Relaxed structures from a DFT study of cyclo[CH(SiI)CHCHCHCH] adsorbed on Si/Ti-terminated C54-TiSi2(131) (axes a < b < c)

They can include metastable forms and reference structures, such as a clean host or a free molecule. Learned potentials proposed many of the starting structures, and made any amorphous part.

A slab (C5H5ISi49Ti24), relaxed in rev-vdW-DF2 with the first 36 atoms held:
84
Lattice="11.2998 0 0 -0.3276 9.7828 0 0 0 25" pbc="T T F"
Ti 2.534 0.134 6.02
Si -0.004 1.211 6
Si 8.731 2.317 6.04
Ti 6.192 3.394 6.02
Si 3.653 4.472 6
Si 1.088 5.578 6.04
Ti 9.849 6.655 6.02
Si 7.311 7.733 6
Si 4.746 8.839 6.04
Si 6.667 0.95 6.575
Si 4.103 2.057 6.615
Ti 1.564 3.134 6.596
Si 10.325 4.211 6.575
Si 7.76 5.317 6.615
Ti 5.221 6.395 6.596
Si 2.682 7.472 6.575
Si 0.117 8.578 6.615
Ti 8.879 9.656 6.596
Si 4.083 0.167 8.302
Si 1.518 1.274 8.342
Ti 10.279 2.351 8.322
Si 7.74 3.428 8.302
Si 5.175 4.535 8.342
Ti 2.636 5.612 8.322
Si 0.098 6.689 8.302
Si 8.832 7.796 8.342
Ti 6.294 8.873 8.322
Si 8.189 1.013 8.918
Ti 5.651 2.09 8.898
Si 3.112 3.168 8.878
Si 0.547 4.274 8.918
Ti 9.308 5.351 8.898
Si 6.769 6.428 8.878
Si 4.204 7.535 8.918
Ti 1.666 8.612 8.898
Si 10.427 9.69 8.878
Ti 6.705 4.578 10.627
Si 4.191 5.635 10.612
Si 7.836 8.914 10.626
Si 5.593 0.254 10.68
Ti 3.046 1.329 10.68
Si 0.51 2.412 10.653
Si 9.265 3.506 10.666
Si 1.631 6.773 10.684
Ti 10.355 7.856 10.686
Ti 9.721 1.038 11.197
Si 7.22 2.141 11.168
Si 10.855 5.401 11.193
Si 8.255 6.52 11.247
Ti 5.762 7.564 11.168
Si 3.231 8.674 11.191
Si 0.948 0.023 11.28
Si 4.613 3.256 11.297
Ti 2.095 4.307 11.261
Si 8.255 4.539 12.782
Ti 7.14 0.274 12.868
Si 4.676 1.263 12.925
Si 5.696 5.725 12.941
Ti 3.233 6.815 12.885
Si 0.575 7.86 12.878
Si 1.986 2.438 12.974
Ti 10.74 3.631 13.008
Si 9.3 9.003 13.037
Ti 6.209 3.237 13.444
Si 7.259 7.591 13.443
Si 11.189 1.099 13.49
Si 8.711 2.1 13.497
Si 3.751 4.28 13.478
Si 1.254 5.422 13.461
Ti 9.83 6.445 13.511
Si 4.829 8.623 13.492
Ti 2.191 9.775 13.52
Si 1.892 7.517 14.874
C 10.404 4.784 15.157
H 10.022 3.769 15.348
C 0.596 5.074 15.301
C 9.697 5.911 15.726
H 1.179 4.304 15.827
H 8.608 5.965 15.82
C 0.679 6.489 15.977
C 10.552 6.958 16.006
I 2.486 0.058 16.344
H 10.249 7.926 16.404
H 1.103 6.44 16.998

A slab (C5H5ISi49Ti24), relaxed in rev-vdW-DF2 with the first 36 atoms held:
84
Lattice="11.2998 0 0 -0.3276 9.7828 0 0 0 25" pbc="T T F"
Ti 2.534 0.134 6.02
Si -0.004 1.211 6
Si 8.731 2.317 6.04
Ti 6.192 3.394 6.02
Si 3.653 4.472 6
Si 1.088 5.578 6.04
Ti 9.849 6.655 6.02
Si 7.311 7.733 6
Si 4.746 8.839 6.04
Si 6.667 0.95 6.575
Si 4.103 2.057 6.615
Ti 1.564 3.134 6.596
Si 10.325 4.211 6.575
Si 7.76 5.317 6.615
Ti 5.221 6.395 6.596
Si 2.682 7.472 6.575
Si 0.117 8.578 6.615
Ti 8.879 9.656 6.596
Si 4.083 0.167 8.302
Si 1.518 1.274 8.342
Ti 10.279 2.351 8.322
Si 7.74 3.428 8.302
Si 5.175 4.535 8.342
Ti 2.636 5.612 8.322
Si 0.098 6.689 8.302
Si 8.832 7.796 8.342
Ti 6.294 8.873 8.322
Si 8.189 1.013 8.918
Ti 5.651 2.09 8.898
Si 3.112 3.168 8.878
Si 0.547 4.274 8.918
Ti 9.308 5.351 8.898
Si 6.769 6.428 8.878
Si 4.204 7.535 8.918
Ti 1.666 8.612 8.898
Si 10.427 9.69 8.878
Si 0.541 2.373 10.601
Si 9.306 3.479 10.614
Si 4.172 5.681 10.613
Si 7.822 8.896 10.605
Si 5.586 0.278 10.681
Ti 3.052 1.328 10.685
Ti 6.699 4.598 10.73
Si 1.589 6.785 10.675
Ti 10.351 7.844 10.671
Si 3.204 8.659 11.147
Ti 9.748 1.022 11.176
Si 7.233 2.159 11.19
Ti 2.085 4.317 11.209
Si 10.886 5.403 11.175
Si 4.591 3.277 11.294
Si 8.288 6.493 11.276
Si 0.616 9.771 11.259
Ti 5.721 7.62 11.395
Ti 7.155 0.317 12.847
Ti 10.847 3.504 12.839
Si 4.665 1.306 12.908
Si 8.466 4.342 12.873
Ti 3.138 6.809 12.878
Si 2.029 2.47 12.97
Si 5.598 5.686 13.026
Si 0.67 7.775 12.951
Si 9.367 8.982 12.97
Ti 9.831 6.434 13.445
Ti 2.173 9.779 13.401
Si -0.018 1.041 13.477
Si 3.533 4.343 13.504
Si 1.082 5.385 13.534
Si 8.891 1.986 13.553
Ti 6.236 3.275 13.556
Si 7.41 7.683 13.569
Si 4.608 8.765 13.649
Si 7.425 5.546 14.693
C 6.843 8.059 15.432
C 5.386 8.582 15.462
H 7.563 8.775 15.86
H 5.303 9.582 15.93
I 6.345 2.915 16.241
C 6.845 6.696 16.192
C 4.643 7.529 16.22
H 3.571 7.594 16.422
C 5.432 6.511 16.616
H 7.574 6.616 17.014
H 5.094 5.64 17.177

A slab (C5H5ISi49Ti24), relaxed in rev-vdW-DF2 with the first 36 atoms held:
84
Lattice="11.2998 0 0 -0.3276 9.7828 0 0 0 25" pbc="T T F"
Ti 2.534 0.134 6.02
Si -0.004 1.211 6
Si 8.731 2.317 6.04
Ti 6.192 3.394 6.02
Si 3.653 4.472 6
Si 1.088 5.578 6.04
Ti 9.849 6.655 6.02
Si 7.311 7.733 6
Si 4.746 8.839 6.04
Si 6.667 0.95 6.575
Si 4.103 2.057 6.615
Ti 1.564 3.134 6.596
Si 10.325 4.211 6.575
Si 7.76 5.317 6.615
Ti 5.221 6.395 6.596
Si 2.682 7.472 6.575
Si 0.117 8.578 6.615
Ti 8.879 9.656 6.596
Si 4.083 0.167 8.302
Si 1.518 1.274 8.342
Ti 10.279 2.351 8.322
Si 7.74 3.428 8.302
Si 5.175 4.535 8.342
Ti 2.636 5.612 8.322
Si 0.098 6.689 8.302
Si 8.832 7.796 8.342
Ti 6.294 8.873 8.322
Si 8.189 1.013 8.918
Ti 5.651 2.09 8.898
Si 3.112 3.168 8.878
Si 0.547 4.274 8.918
Ti 9.308 5.351 8.898
Si 6.769 6.428 8.878
Si 4.204 7.535 8.918
Ti 1.666 8.612 8.898
Si 10.427 9.69 8.878
Ti 6.711 4.583 10.646
Si 4.193 5.639 10.62
Si 7.833 8.918 10.62
Si 5.589 0.253 10.681
Ti 3.055 1.321 10.662
Si 0.498 2.423 10.661
Si 9.253 3.521 10.693
Si 1.638 6.749 10.67
Ti 10.354 7.853 10.661
Ti 9.716 1.049 11.177
Si 7.223 2.141 11.17
Ti 2.111 4.287 11.223
Si 10.85 5.39 11.211
Ti 5.762 7.568 11.18
Si 3.234 8.663 11.206
Si 0.943 0.045 11.251
Si 4.615 3.249 11.28
Si 8.255 6.532 11.257
Si 0.553 7.916 12.77
Ti 7.124 0.279 12.877
Si 4.654 1.252 12.926
Si 2.02 2.407 12.946
Si 8.27 4.591 12.852
Si 5.674 5.736 12.948
Ti 3.187 6.802 12.92
Si 9.264 9.04 12.982
Ti 10.772 3.644 13.151
Si 11.206 1.06 13.434
Ti 6.197 3.25 13.43
Si 1.226 5.352 13.379
Si 8.682 2.139 13.476
Si 3.739 4.279 13.455
Ti 9.817 6.569 13.512
Si 7.259 7.585 13.459
Si 4.8 8.617 13.513
Ti 2.188 9.725 13.568
Si 1.567 7.361 14.802
C 0.689 4.687 15.295
C 10.691 3.995 15.471
C 9.699 5.001 15.643
H 1.579 4.158 15.657
C 10.264 6.294 15.712
H 8.64 4.784 15.796
H 10.597 2.986 15.866
C 0.47 6.136 15.862
H 9.724 7.148 16.134
I 1.786 9.752 16.36
H 0.785 6.175 16.926
